1. Mn8Sn (I4/mmm), +1% uniaxial strain along [001]: r²SCAN lattice parameter along the a axis 7.589 angstrom, c-axis lattice parameter 3.620 angstrom, ρ 8.890 g/cm^3, nearest-neighbor distance averaged over all atoms 2.315 angstrom, min. Mn–1NN distance 2.270 angstrom, maximum distance from Mn to its first-shell neighbors 2.826 angstrom
2. Ba3FeTa2O9 (P-3m1), +1.5% biaxial strain in the (0001) plane: r²SCAN lattice parameter along the a axis 5.861 angstrom, c-axis lattice parameter 7.033 angstrom, ρ 7.728 g/cm^3, nearest-neighbor distance averaged over all atoms 2.169 angstrom, maximum distance from Ta to its first-shell neighbors 2.096 angstrom, strain along the (0001) plane normal -1.179 %
3. BaYCo4P4 (P4/mmm), at 3 GPa: r²SCAN lattice parameter along the a axis 3.711 angstrom, c-axis lattice parameter 11.02 angstrom, ρ 6.412 g/cm^3, nearest-neighbor distance averaged over all atoms 2.374 angstrom, average of the 4 shortest interatomic distances from the Co site 2.200 angstrom
4. Al3CuLiNiY3 (#190), +2.4% isotropic strain within the (0001) plane: r²SCAN lattice parameter along the a axis 7.197 angstrom, c-axis lattice parameter 7.869 angstrom, ρ 4.486 g/cm^3, nearest-neighbor distance averaged over all atoms 2.746 angstrom, min. Cu–1NN distance 2.852 angstrom, maximum distance from Cu to its first-shell neighbors 2.939 angstrom